Compound; Symmetry; Case; Functional; N(E) within ~0.2 eV of EF [states/eV per atom]; Strain energy [meV/atom]; Applied uniaxial stress (σ > 0 for tension) [GPa]
BaSi2; P6/mmm; -1% axial strain in the [1-100] direction; PBEsol; 0.558; 0.110; -0.282